DFT results

- Hf₂P (P6̄2m): DFT-PBEsol E_form -1.01 eV per atom
- Sb₂Se₃ (Pnma), +1.5% (100) biaxial strain: PBE+D3(BJ) electron effective mass 0.30 m₀; vs measured: unstrained Sb2Se3 (Pnma): electron mass = 2.2 m_e
- PdAg3 (I4/mmm), +3% uniaxial strain along [001]: EAM (force field) lowest zone-centre optic mode frequency (negative when imaginary) 109.0 1/cm
- Os₂TaMgC₄ (P4mm): DFT-r2SCAN (remark: doubtful: it includes the strain energy of another functional's geometry) E_form 0.47 eV per atom
- ZrS2 (I41/amd): DFT (LDA) atomic volume 22.0 Å³ per atom
- GeCrTe₃, free-standing 2D crystal: DFT (LDA) ionisation energy 5.20 eV
- Sn₄NiRb₃ (Pmmn): DFT-PBE E_form -0.18 eV per atom
- HfSi₃O₈ (P4̄m2), at a pressure of 12 GPa: DFT-PBE a-axis length 3.567 Å, lattice parameter c 9.089 Å, volumetric mass density 5.610 g/cm^3, average nearest-neighbor distance 1.771 Å